Calculated properties

formula & symmetry & system & method & remark & result & lab value \\
\hline
amorphous phase of SiO$_2$ & - & reaction Si-O + HF → Si-F + H-O of one molecule with one Si-O bond, reactant state with the molecule at the site, one scissile bond of 1.63 Å picked for a low-energy TS, attacked Si centre bearing 4 O, departing O bearing 2 Si at 125° to the scissile bond & r2SCAN+rVV10 & a learned potential made the glass & Bader charge of the attacked Si 3.25 e; Bader charge of the leaving O -1.62 e; Bader charge of the molecule's F -0.79 e; Bader charge of the transferred H 0.76 e & - \\
vacuum-separated Hf$_{0.5}$Zr$_{0.5}$O$_2$ (111) slab containing 8 cation layers and constructed from the monoclinic structure (space group P21/c) & - & ordering: alternating Hf/Zr planes, in-plane lattice: relaxed, areas: as cut, adsorbates: none & r2SCAN on r2SCAN+rVV10 geometries & not checked against measurements & surface energy (mean of both faces) 1.38 J/m2; energy relative to the bulk monoclinic (P21/c) phase 264.4 meV per cation; magnitude of the difference between its faces' vacuum levels 0.03 eV & - \\
CaCoSi & P4/nmm & r2SCAN structure & LAK + Boltzmann transport with a constant relaxation time & the same calculation in r2SCAN missed its lab check on Hall coefficients for a constant mean free path; without dispersion, so weakly bound layers or chains may lie too far apart & ordinary weak-field Hall coefficient at 295 K (negative if electron-like) (field along a) 2.55 ×10⁻¹⁰ m³/C; ordinary weak-field Hall coefficient at 295 K (negative if electron-like) (field along c) 2.59 ×10⁻¹⁰ m³/C; ordinary weak-field Hall coefficient at 295 K (negative if electron-like) (averaged over directions) 2.56 ×10⁻¹⁰ m³/C & - \\
amorphous HfO$_2$ surface bearing 6.7 OH groups per nm² & - & tetrakis(dimethylamido)hafnium adsorbed on a full inhibitor layer of pivalic acid (bound by tBuCOOH + OH* → C5H9O2* + H2O; 3.3 per nm²), surface cell area 1.19 nm², p = 10 Pa & transition-state theory on rev-vdW-DF2//r2SCAN+rVV10 & not checked against measurements; one patch of a glass that a learned potential made; with estimated vibrations & log10 of the equilibrium fractional coverage by the intact molecule, ignoring reactions (250 °C) -10.8 & - \\
rearranged configuration of a-InGaZnO$_4$ with surface OH after HCl adsorption at 1.7 molecules/nm² & - & removal of one surface atom as H2O(g), 1.16 nm² surface cell & RPBE//r2SCAN+rVV10 & not checked against measurements; a rebuilt layer, which a real surface needn't reach; an upper bound; one patch of a glass that a learned potential made & removal energy (at the easiest site found, with any ligands taken from the surface) 0.25 eV & - \\
hexagonal NbSi$_2$ (niobium disilicide) & P6$_4$22, hexagonal & (10$\bar{1}$2)-oriented surface, outer planes as cut: NbSi/Nb/NbSi/Si at depths of 0.0/0.5/0.9/1.3 Å & rev-vdW-DF2 & not checked against measurements & work function 4.01 eV & NbSi2 (P6222): work function = 4.34 eV \\
the reaction cyclo[CH2CH2CH2CH2CHCH]* → cyclo[CH2CH2CH2CHCHCH]* + H* on Cu(111) & - & - & r2SCAN+rVV10//rev-vdW-DF2 & the same calculation in rev-vdW-DF2 missed its lab check & activation barrier from the adsorbed reactant 0.93 eV; energy of the transition state relative to the gas-phase reactant 0.10 eV & - \\
amorphous oxide with a metal composition of In:Ga:Zn = 2:1:1 & - & In atom (bonded to 6 O at 2.14 to 2.27 Å), melt-quench model no. 6, without defects & r²SCAN & such values missed their lab check, which had only other elements; a learned potential made the glass & quadrupole coupling C_Q of ¹¹⁵In 98 MHz; field-gradient asymmetry η 0.36 & - \\
F-atom loss on electron ionization of gaseous C$_2$F$_3$Br (products: CF$_2$CBr⁺ + F + 2 e⁻) & - & parent molecule: bromotrifluoroethylene & ωB97M-V//ωB97X-D3(BJ) & a ground state's spin is unsure & thermochemical threshold energy at 0 K 14.21 eV & - \\
orthorhombic (Pca2_1) HfO$_2$(111) ferroelectric capacitor with Ru(0001) electrodes at zero bias & - & 6 cation planes thick, hcp Ru strained to fit the film, abrupt single-domain model, polarization counted from cubic fluorite, polarized from bottom to top, with one O vacancy in the outermost layer at the bottom interface, one per 45 Å², neutral cell & r2SCAN+rVV10 & not checked against measurements & distance from the emptied site to the nearest Ru (after relaxation) 1.78 Å; distance from the emptied site to the nearest O (after relaxation) 2.19 Å; distance from the emptied site to the nearest Hf (after relaxation) 2.02 Å & - \\
4H-SiC & P63mc & B on Si's site, in its lowest form at each charge & DD-r2SCAN & not checked against measurements & relaxation volume (charge 0) -3.9 Å³; slope of the formation energy with tensile biaxial strain in the (001) plane (charge 0) 92 meV/%; slope of the formation energy with tensile strain under uniaxial stress along [100] (charge 0, minimum over orientations) 24 meV/%; slope of the formation energy with tensile strain under uniaxial stress along [100] (charge 0, maximum over orientations) 62 meV/% & - \\
gas-phase DEA reaction MoI$_4$ + e⁻ → MoI$_3$ + I⁻ & - & - & CCSD(T)//ωB97X-D3(BJ) & not checked against measurements & thermochemical threshold energy at 0 K -0.70 eV & - \\
amorphous oxide with a metal composition of In:Ga:Zn = 5:1:6 & - & Zn atom (bonded to 4 O; 2.55 Å from the defect) at interstitial H (charge +1; as a hydroxyl; nearest metals Zn at 2.4 Å, Zn at 2.6 Å, In at 2.7 Å, In at 2.9 Å and Zn at 3.0 Å) & r²SCAN & such values missed their lab check; a learned potential made the glass & quadrupole coupling C_Q of ⁶⁷Zn -24.5 MHz; field-gradient asymmetry η 0.70 & - \\
the reaction cyclo[CCCHCHCH]* → CHCHCHCC* on Al-terminated Al3Ta(110) & - & - & RPBE//rev-vdW-DF2 & - & activation barrier from the adsorbed reactant 1.48 eV & - \\
rutile TiO2 with 1 Si for Ti in 8 formula units & - & (110) film clamped to the lattice of MoO2, space group Cm, the ideal rutile cell's axes a ≤ b, single domain at 0 K and fixed strain & r2SCAN+rVV10 with PBEsol's Born charges and ε∞ & this method missed its lab check; for one orientation of the dopants; the cell is polar, so this may be a frozen ferroelectric's response; undoped rutile TiO2 comes out much too soft & permittivity between fields of ±1 MV/cm (normal to the film) 66.6; polarization induced by 1 MV/cm (normal to the film) 5.81 μC/cm²; energy density stored at 1 MV/cm (normal to the film) 2.87 J/cm³ & - \\
Si$_{27}$C$_{18}$O$_{45}$H$_{54}$ model of porous organosilicate glass (SiCOH) with two methyls for every three silicon atoms & - & reaction Si-O + H2O → Si-OH + H-O of one molecule with one Si-O bond, one typical bond, r = 1.63 Å, θ(Si–O–Si) = 133°, nearest neighbors of attacked Si: 3 O and 1 C, of leaving O: 2 Si & transition-state theory on r2SCAN+rVV10 & not checked against measurements; the glass is a bond-switching model; may be several orders of magnitude too high; no tunnelling or back reaction & log10 of the rate constant in s⁻¹ (once the molecule is beside the bond, 25 °C) -16.4; log10 of the rate per bond in s⁻¹ (in equilibrium with the gas at 1 bar, 25 °C) -18.3 & - \\